O segregant at the Σ11 (113)[1-10] STGB in fcc Ir, solute in its most stable interstitial site, area per solute 0.86 nm² by r2SCAN (remark: this method missed its lab check) → E_seg relative to a substitutional site in bulk Ir (negative if bound) -0.13 eV
Si at the coincidence interface of Ir(111) with N-terminated TiN(111), one solute atom per 1.02 nm², matched at 16:13 surface cells, rotated by 13.9°, TiN strained by 0.8% and 0.8% by RPBE (remark: not checked against measurements; an idealized interface, with no sites tried inside the TiN) → minimum segregation energy over all sites, relative to a substitutional site in bulk Ir (negative if bound) -1.37 eV
coherent Ir(111)/Ru(0001) interface doped with Th, one solute atom per 0.77 nm², with Ru strained 0.5% and 0.5% to fit a 1:1 surface-cell match at 0° rotation by r2SCAN (remark: not checked against measurements; an idealized interface, with no sites tried inside the Ru) → minimum segregation energy over all sites, relative to a substitutional site in bulk Ir (negative if bound) 0.00 eV
Cl segregant at the O-terminated Ir(111)/SiO2(0001) coincidence interface (SiO2 as α-quartz), one impurity atom per 0.83 nm², near-coincidence match of 13:4 surface cells, in-plane rotation 13.9°, misfit accommodated by straining SiO2 -0.4% and -0.4% by RPBE (remark: not checked against measurements; an idealized interface, with no sites tried inside the SiO2; the partner has distorted) → minimum segregation energy over all sites, relative to a substitutional site in bulk Ir (negative if bound) -4.00 eV